Computed values

Compound	Space group	System	Theory	Remark	Result
α-cristobalite SiO2(101) with 4.9 single silanols per nm²	-	reaction O-InMe2* + MeNH2 → O-InMe(NHMe)* + CH4 (co-reactant's ligand exchange; following O-H* + InMe3 → O-InMe2* + CH4; the grafted In is bonded to one O and one OH of the surface), 1.63 nm² cell	r2SCAN+rVV10	-	change in zero-point energy from the adsorbed initial state to the transition state -0.12 eV; zero-point correction to ETS − E(separated reactants) -0.09 eV
β-Si3N4(0001) with 6.0 NH2 and 6.0 NH per nm²	-	gain peak (mostly the symmetric N-H stretch of hydrogen-bonded NH2 bonded to Si) in the infrared difference spectrum (after less before, reacting groups only, field normal to the surface, 20 cm-1 line width) of the step Ru(chd)(CO)3 → Ru(chd)(CO)2* + CO (chd = 1,3-cyclohexadiene), 1.5 nm² cell	r2SCAN+rVV10	not checked against measurements; the product may have lower forms	ΔIIR gained per cell (equal-height single line) 12 km/mol
ordered Ga₀.₂₅Al₀.₇₅P	No. 215	point defect Ag(Ga), an ordered alloy	HSE06	less sure for a partly filled d or f shell	E(1+/0) - E_VBM 0.15 eV; donor ionization energy (1+/0) 2.15 eV; acceptor ionization energy (0/1-) 0.70 eV; E_CBM - E(0/1-) 1.60 eV; E(1-/2-) - E_VBM 1.21 eV; E_CBM - E(1-/2-) 1.09 eV
wurtzite AlN	No. 186	Ga(Al)-Ti(Al) complex, charge +1	r2SCAN	-	Bader atomic charge at a single N site (distance to defect centre: 1.2 Å) -1.96 e; Bader atomic charge at a single N site (distance to defect centre: 2.1 Å) -2.14 e; N Bader charge (mean of 2 atoms, 2.5 Å from defect centre) -2.20 e; N Bader charge (mean of 2 atoms, 3.0 Å from defect centre) -2.14 e; Bader atomic charge at a single N site (distance to defect centre: 3.3 Å) -2.20 e; Bader atomic charge at a single Al site (distance to defect centre: 3.9 Å) 2.41 e
a-Al₂O₃/a-InGa₃Zn₂O₈ stack	-	Al atom (bonded to 4 O at 1.81 to 1.93 Å and 1 N at 1.84 Å; bonded to the added N; 3.4 Å into the amorphous Al2O3 from the interface) at an O vacancy with added N (charge 0; spin moment 1 μB; 5.2 Å into the amorphous Al2O3 from the interface) in a stack	r2SCAN ΔSCF on HSE06 geometries	atoms' shifts narrowly missed their lab check; one small model of the interface; the mean of any spin-split line; includes a wider rearrangement of the stack; the frozen core made Al's shifts 12% off in test molecules	Al 2p core-level shift (CLS) referenced to the same atom in the defect-free cell -0.85 eV
clean (110)-oriented GaAs surface	-	surface As atom (bonded to 3 Ga, and to Ga of the adsorbate; 0.1 Å below the adsorbate-free surface's top heavy atom) beside intact adsorbed GaMe3, coverage 0.74 per nm²	r2SCAN ΔSCF on r2SCAN+rVV10 geometries	its lab check passed, but had no case like this; its calibration, in a metal, may not carry over; at best metastable, as a reacted form is lower	As 3d5/2 binding energy (referenced to the vacuum level of the adsorbate-free surface, calibrated to one measured line) 45.71 eV
loss of one I atom from adsorbed CH₃CH₂I to the Rh(111) surface, leaving C₂H₅* and I*, at a PF₃ precoverage of 3.0 per nm²	-	1.01 nm² cell	rev-vdW-DF2	this method missed its lab check on clean surfaces' barriers	activation energy from the adsorbed reactant 0.58 eV; Ea,rev (from separately adsorbed products) 1.76 eV; transition-state energy relative to that on the clean surface, both referenced to the gas phase 0.10 eV
InGaZnO4 (R3m) with Ta on 4% of the Ga sites (4.9×10²⁰ cm⁻³)	-	crystal with Ga and Zn in separate layers, periodic array of neutral dopants, at the undoped r2SCAN lattice, no spin-orbit coupling	r2SCAN	not checked against measurements	carrier group velocity at the Fermi surface divided by that of the pristine host band, corrected for the array's zone folding 0.99; spectral weight retained by the unfolded band at EF 98 %; relative Ta weight in the band's Fermi-surface states 0.4 %; projected weight of the undoped band on the atom to be replaced, at the Fermi surface 0.6 %
the gas-phase oxidative addition Pt(CH3)2(CO) + Cl2 → Pt(CH3)2Cl2(CO)	-	-	ωB97M-V//ωB97X-D3(BJ)	this method missed its lab check on transition metals' reaction enthalpies	ΔH_rxn at 298 K -223.7 kJ mol⁻¹; ΔG of reaction at 100 °C and 1 bar -166.4 kJ mol⁻¹; ΔG of reaction at 200 °C and 1 bar -151.0 kJ mol⁻¹; ΔG of reaction at 300 °C and 1 bar -135.7 kJ mol⁻¹; ΔG of reaction at 400 °C and 1 bar -120.6 kJ mol⁻¹
amorphous In-Zn-O with In:Zn = 2:1	-	In atom (bonded to 5 O at 2.04 to 2.22 Å), defect-free, quenched sample 6	LAK on r2SCAN geometries	such values missed their lab check, which had only other elements; a learned potential made the glass; the sign means little, as η is near 1	QCC C_Q for In-115 -108 MHz
CaAg2	Imma	(110) top surface, current in that plane and perpendicular to [1-11], single crystal with fully diffuse surfaces	r2SCAN + a Boltzmann size-effect model	not checked against measurements; its bulk resistivity comes from a calculation that missed its lab check	295 K resistivity of a square nanowire, 5 nm × 5 nm cross-section 42.3 μΩ·cm; 295 K resistivity of a square nanowire, 10 nm × 10 nm cross-section 25.3 μΩ·cm; 295 K resistivity of a square nanowire, 20 nm × 20 nm cross-section 16.6 μΩ·cm
planar-constrained hexagonal h-AlN with 16.7% of the cations replaced by Mg and 16.7% by Hf	-	clamped to the wurtzite phase's (0001) plane at 0% biaxial strain, one quasi-random Al32Mg8Hf8N48 cell	PBEsol	not checked against measurements	ΔE vs. wurtzite film 222.2 meV per formula unit
tetragonal rutile O₂Sn	-	In(Sn)-N(O) complex, charge +3, C1 symmetry, atom: the defect's N, with 2 O and 1 In as neighbours	r2SCAN	-	Einstein wavenumber ν̃_E in the stiffest direction with the remaining atoms held fixed 847 cm-1; Einstein wavenumber along the intermediate principal axis (all other atoms fixed) 696 cm-1; Einstein-oscillator wavenumber ν̃_E for one atom vibrating along its axis of smallest force constant in an otherwise rigid lattice 357 cm-1
diamond cubic Si	-	point defect S(Si), neutral	r2SCAN + T-matrix and Boltzmann transport	this method missed its lab check; rough, as its electronic state depends on the k-points; sensitive to a small gap between the defect's levels	κ_lat(300 K) at a defect concentration of 1×10¹⁷ cm⁻³ 164 W/(m·K); 300 K lattice thermal conductivity at a defect density of 1E18 cm-3 156 W/(m·K); lattice thermal conductivity at room temperature for a defect concentration of 1 × 10¹⁹ cm⁻³ 121 W/(m·K); phononic thermal conductivity at room temperature with 1 × 10²⁰ defects per cubic centimeter 58.4 W/(m·K)
O vacancy in the interfacial region of orthorhombic HfO₂(100) on amorphous SiO₂	-	5.7 Å into the amorphous SiO2 from interface 1, at a site bonded to 2 Si	HSE06	one site in one model; a metastable level; includes a wider rearrangement of the stack; this method missed its lab check	(+1/0) charge transition level above the a-SiO₂ VBM 2.30 eV; thermodynamic transition level (+1/0), energy below the conduction band minimum of amorphous SiO₂ 5.17 eV
five-coordinate site of α-AlF₃(011̄2)	-	ligand transfer F* + Zn(C2H5)2 → C2H5* + ZnF(C2H5), which hands C2H5 to a top Al atom (originally bonded to 5 F), 1.92 nm² cell	rev-vdW-DF2//r2SCAN+rVV10	r2SCAN+rVV10 missed its lab check on barriers; a lower path may exist; the product has a lower form	largest cumulative energy rise from any state to a later one on the reaction and desorption pathway 2.61 eV
the reaction Ir(acac)(CO)2* + O* → Ir(acac)(CO)* + CO2* on Ir(211) precovered with 7.7 O per nm²	-	1.82 nm² cell, acac: acetylacetonate	harmonic transition-state theory on RPBE//rev-vdW-DF2	an adsorbed state may be short-lived; it may split as it lands; the path may rise further; only an estimate, as no saddle converged; may be too fast, as any rise to the separated fragments isn't counted	base-10 logarithm of the per-site forward rate constant in s⁻¹ at 200 °C and unit coverages 2.9; base-10 logarithm of the per-site forward rate constant in s⁻¹ at 300 °C and unit coverages 4.7; base-10 logarithm of the per-site forward rate constant in s⁻¹ at 400 °C and unit coverages 5.9
Co substituting for Rh at the Σ3 (112)[1-10] symmetric tilt grain boundary in CsCl-type RhAl	-	most stable site, one solute atom per 0.87 nm²	r2SCAN	-	shortest Co–Al interatomic distance involving the solute 2.50 Å; shortest Co–Rh interatomic distance involving the solute 2.63 Å; Bader charge of the cobalt solute -1.00 e; magnetic moment of the Co solute (Hirshfeld) 1.39 μ_B; V_Voronoi of the Co solute 13.3 Å^3
amorphous multicomponent oxide with In, Ga and Zn cations in a mole ratio of 3:1:1	-	O atom (bonded to 3 In and 1 Ga; 3.91 Å from the defect) at an O vacancy holding one H (charge +1; as H on metal; the missing O was bonded to 4 In; nearest metals In at 2.1 Å, In at 2.2 Å, In at 2.6 Å, In at 2.6 Å and In at 3.7 Å)	HSE06 on r2SCAN geometries	such values missed their lab check; a learned potential made the glass	¹⁷O quadrupolar coupling constant C_Q 2.10 MHz
interstitial F near the interface of amorphous Al2O3 on amorphous InGaZn4O7	-	0.3 Å into the amorphous Al2O3 from interface 1, bonded to 2 Al at charge +3, bonded to 1 Al + 1 Zn at charge -1	HSE06	one site in one model; a metastable level; the glass itself may hold the carrier; includes a wider rearrangement of the stack; involves a charge at which the stack's own anions bond to each other; the defect moves or rebonds away from this site; not converged with the cell's size; its depth differs with its charge; this method missed its lab check; includes rebonding	total mass-weighted displacement, +3/0 18.7 amu^½ Å
RuSi	No. 221	one Br atom captured by the Si monovacancy, Br next to 8 Ru and 6 Si, including the vacancy's formation, Br taken from Br2 gas, removed Si referred to the pure element	r2SCAN	not checked against measurements	E_sol (no ZPE) 5.32 eV; heat of solution with zero-point correction 5.34 eV
antipolar orthorhombic (Pbca) ZrO2 with Ga on 12.5% of the cation sites and compensating vacancies on 3.12% of the O sites	-	clamped to the polar phase's (001) plane at 0% biaxial strain, in its own lowest orientation, one quasi-random Zr28Ga4O62 cell	PBEsol	not checked against measurements	smallest pseudocubic lattice constant 5.032 Å; intermediate pseudo-cubic cell parameter 5.036 Å; maximum pseudocubic lattice parameter 5.249 Å
Ge	No. 227	ordered O-for-Ge substitution (1 per 16 Ge sites), neutral Ge15O cell of symmetry Imm2	r2SCAN	-	average lattice parameter a referred to the host unit cell 5.748 Å; average lattice parameter b of the host cell 5.615 Å; c_avg (host-cell basis) 5.615 Å; mean interaxial angle α in the host-cell setting 88.80 deg
hexagonal La₂O₃	No. 164	Ge(La)-Oᵢ complex, charge -1, on the O site with 4 La at 2.37 to 2.45 Å	r2SCAN	-	O Bader charge (mean of 3 atoms, 1.8 Å from defect centre) -1.37 e; Bader atomic charge at a single O site (distance to defect centre: 2.3 Å) -1.36 e; Bader atomic charge at a single O site (distance to defect centre: 2.7 Å) -1.32 e; La Bader charge (mean of 3 atoms, 3.1 Å from defect centre) 2.09 e; O Bader charge (mean of 2 atoms, 3.8 Å from defect centre) -1.39 e; Bader atomic charge at a single La site (distance to defect centre: 4.6 Å) 2.12 e
B_Si–H complex near the Si(001)/Si₃N₄ interface	-	3.8 Å into the Si from interface 1	r2SCAN	one site in one model; shallow levels aren't counted	stable charge q for EV ≤ EF ≤ EC of Si 0.00 e
Ti(CH₃)Cl/Al₃Ti(110) (Al termination, Al(CH₃) precoverage 5.7 nm⁻²)	-	1.4 nm² cell	optB88-vdW//rev-vdW-DF2	the same calculation in rev-vdW-DF2 missed its lab check on clean surfaces; the layer has a lower arrangement that the search missed; the search may have missed a lower arrangement of the layer	E_f (vs. Ti(s), CH₄(g), HCl(g), H₂(g)) -1.64 eV; adsorption energy difference from the bare surface (positive if weaker) 0.02 eV
amorphous multicomponent oxide with In, Ga and Zn cations in a mole ratio of 1:3:6	-	O atom (bonded to 4 Zn; 2.98 Å from the defect) at an O vacancy (charge +2; the missing O was bonded to 2 Ga and 2 Zn; nearest metals Zn at 2.1 Å, Ga at 2.5 Å, Zn at 2.5 Å, Ga at 3.3 Å and Ga at 3.3 Å)	LAK on r2SCAN geometries	such values missed their lab check; a learned potential made the glass; includes a lasting rearrangement of the glass	¹⁷O quadrupolar coupling constant C_Q -2.40 MHz
H-terminated 3C-SiC(001)-(2×1)	-	reaction H* + H* → H2(g) (recombinative desorption) at the two atoms of one dimer (Si-H and Si-H), 1.52 nm² cell	transition-state theory on r2SCAN+rVV10	this method missed its lab check on barriers; a higher saddle may lie on the way; other bonds change too	log10 of the rate constant in s⁻¹ at 1100 °C 1.1; log10 of the rate constant in s⁻¹ at 1350 °C 3.1; log10 of the rate constant in s⁻¹ at 1600 °C 4.5
free-standing (001) slab of monoclinic (P21/c) ZrO₂ with 6 cation layers	-	2×1 cell, bare, doped with 2 Gd for Zr and 1 O vacancy per 54 Å² cell, dopants in the outermost cation layer	PBEsol on r2SCAN+rVV10 geometries	not checked against measurements	solution energy relative to bixbyite Gd₂O₃ and monoclinic ZrO₂ -0.132 eV per Gd; doping-induced change in the vacuum level difference (dopant-side surface minus opposite surface) -1.15 eV
Si₄O₅N₂-covered Si(001)	-	Si atom (bonded to 2 O at 1.64 to 1.67 Å, 1 N at 1.73 Å and 1 Si at 2.42 Å; 1.5 Å from the defect's centre; 1.5 Å into the amorphous Si4O5N2 from the interface) at an N vacancy (charge 0; spin moment 1 μB; 0.4 Å into the amorphous Si4O5N2 from the interface) in a stack	PBEsol ΔSCF on HSE06 geometries	atoms' shifts narrowly missed their lab check; one small model of the interface; the mean of any spin-split line; the frozen core made Si's shifts 12% too large in test molecules	Si 2p core-level shift (CLS) referenced to the same atom in the defect-free cell -0.46 eV
wurtzite GaN	-	B(Ga)-Fe(Ga) complex, net spin 5 μB at charge 0 and 4 μB at charge -1	HISS	such values missed their lab check	Franck–Condon shift dFC in charge state 0, from the geometry of charge state -1 0.63 eV; Huang-Rhys parameter for charge state 0, from the relaxed geometry of charge state -1 9.1; effective phonon frequency ħΩ for charge state 0 in the 0/-1 configuration coordinate diagram 65 meV; Franck–Condon shift dFC in charge state -1, from the geometry of charge state 0 0.62 eV; Huang-Rhys parameter for charge state -1, from the relaxed geometry of charge state 0 9.4; effective phonon frequency ħΩ for charge state -1 in the 0/-1 configuration coordinate diagram 61 meV
wurtzite OZn	No. 186	point defect Pb(Zn), charge +1, spin 1/2, about C3v symmetry, nucleus: O with 3 Zn at 2.00 to 2.01 Å and 1 Pb at 2.19 Å, 2.19 Å from the atom with the most spin, mean of 4 alike	HSE06	-	¹⁷O principal hyperfine coupling constant (smallest in magnitude) -59.2 MHz; principal component of A(¹⁷O) with the second-largest magnitude -59.4 MHz; largest-magnitude principal value of the ¹⁷O hyperfine tensor -142 MHz; core contribution to the ¹⁷O Fermi contact term 22.5 MHz